First-principles data

RPBE predicts that bismuth at the Σ5 (310)[001] symmetric tilt grain boundary in fcc gold (1 solute atom per 0.54 nm²) (remark: the same calculation in r2SCAN missed its lab check) has a segregation energy at the most stable site, relative to a substitutional site in bulk Au (negative = favorable segregation) of -0.76 eV.